DFT results

Pt2TeSe (R3m, No. 160) / r²SCAN+rVV10 / R at λ = 450 nm 58 % / R at λ = 550 nm 61 % / R at λ = 633 nm 54 % / R at λ = 650 nm 52 %